Simulation summary

r²SCAN gives the (111) face of cubic MoZn3 intermetallic (Pm-3m) (4.4 Å film) (remark: doubtful) a N(E) within ~0.2 eV of E_F of 0.856 states/eV per atom.
GGA-PBEsol predicts that tetragonal MgVRu2 intermetallic (P4/mmm) has a N(E) within ~0.2 eV of E_F of 0.689 states/eV per atom, a ⟨v_F⟩ of 3.780 10⁵ m/s, a Hill-averaged shear modulus G_H of 84.85 GPa, a VRH-averaged elastic modulus E of 219.8 GPa, an elastic stiffness c11 of 339.0 GPa and an elastic stiffness c12 of 136.7 GPa.
r²SCAN predicts that the (10-10) face of hexagonal Y3Rh2NiIn3 intermetallic (P-62m) (6.4 Å film) has a N(E) within ~0.2 eV of E_F of 0.626 states/eV per atom.
r²SCAN predicts that a (001)-oriented film of iron arsenide (FeAs) (about 9 Å thick, with Sb for the outermost As) has a N(E) within ~0.2 eV of E_F of 0.679 states/eV per atom, a spin polarization around the Fermi energy of -31.44 % and a largest atomic spin magnetic moment of 2.538 Bohr magnetons.
HISS predicts that rhombohedral BaCa2Mg2Sn2 intermetallic (R-3m) has a N(E) within ~0.2 eV of E_F of 0.178 states/eV per atom.
HSE12s predicts that tetragonal Mg4ZrAg5 intermetallic (P4/mmm) has a N(E) within ~0.2 eV of E_F of 0.414 states/eV per atom.
r²SCAN+SOC gives the (10-10) face of trigonal Pt3Cu2 intermetallic (P-3m1) (4.7 Å film) a N(E) within ~0.2 eV of E_F of 0.907 states/eV per atom.
BEEF-vdW predicts that the (010) face of monoclinic lanthanum tungsten molybdenum carbide (La2WMoC3) (Cm) (8.5 Å film) has a N(E) within ~0.2 eV of E_F of 0.525 states/eV per atom.
GGA-PBEsol predicts that the (001) face of monoclinic cobalt chromium phosphide (CoCrP2) (P2_1/m) (17.3 Å film) has a N(E) within ~0.2 eV of E_F of 0.741 states/eV per atom.
DFT-LDA gives hexagonal RhSn intermetallic (P6_3/mmc) a N(E) within ~0.2 eV of E_F of 0.384 states/eV per atom and a ⟨v_F⟩ of 7.758 10⁵ m/s.
GGA-PBEsol predicts that the (100) face of tetragonal titanium rhodium silicide (Ti2RhSi2) (P4/mbm) (12.2 Å film) has a N(E) within ~0.2 eV of E_F of 0.582 states/eV per atom.
r²SCAN+SOC predicts that the (100) surface of MgY2Cu2 (P4/mbm) (11.4 Å film) (remark: doubtful) has a N(E) within ~0.2 eV of E_F of 0.787 states/eV per atom.
GGA-PBEsol predicts that YNi2Sb2 (P4/nmm) has a N(E) within ~0.2 eV of E_F of 0.414 states/eV per atom.
HSE12s predicts that the (110) face of tetragonal Ta2NbRu2Cu intermetallic (P4mm) (6.4 Å film) has a N(E) within ~0.2 eV of E_F of 0.485 states/eV per atom.
r²SCAN gives the (010) surface of TiNb2Mo3 (Amm2) (9.1 Å film) a N(E) within ~0.2 eV of E_F of 0.985 states/eV per atom.
GGA-PBEsol predicts that the (001) surface of HfZn2Ga2 (Cmcm) (7.7 Å film) has a N(E) within ~0.2 eV of E_F of 0.515 states/eV per atom.
vdW-DF-cx gives the (11-20) surface of CrWN2 (R3m) (8.5 Å film) (remark: not the ground state) a N(E) within ~0.2 eV of E_F of 0.614 states/eV per atom, a spin polarization around the Fermi energy of 14.70 % and a largest atomic spin magnetic moment of 3.557 Bohr magnetons.
r²SCAN gives the (110) surface of MnCo3Al4 (P4/mmm) (8.0 Å film) a N(E) within ~0.2 eV of E_F of 0.503 states/eV per atom, a spin polarization around the Fermi energy of -20.61 % and a largest atomic spin magnetic moment of 3.416 Bohr magnetons.
r²SCAN predicts that the (11-20) face of hexagonal ordered MnAs0.5Sb0.5 (P-6m2) (3.7 Å film) has a N(E) within ~0.2 eV of E_F of 0.544 states/eV per atom and a largest atomic spin magnetic moment of 4.054 Bohr magnetons.
GGA-PBEsol gives the (110) face of cubic BaSrMgIn intermetallic (F-43m) (11.7 Å film) a N(E) within ~0.2 eV of E_F of 0.756 states/eV per atom.
HSE12 gives the (010) face of orthorhombic TiCoAl intermetallic (Cmcm) (10.4 Å film) a N(E) within ~0.2 eV of E_F of 0.330 states/eV per atom.
HSE predicts that the (11-20) surface of RuRh2 (P-3m1) (6.7 Å film) has a N(E) within ~0.2 eV of E_F of 0.790 states/eV per atom.
vdW-DF3-opt2 predicts that the (100) surface of NbPd4 (I4/m) (12.5 Å film) has a N(E) within ~0.2 eV of E_F of 0.661 states/eV per atom.
r²SCAN gives the (010) face of monoclinic Ca2Pt2In intermetallic (C2/c) (11.3 Å film) a N(E) within ~0.2 eV of E_F of 0.430 states/eV per atom.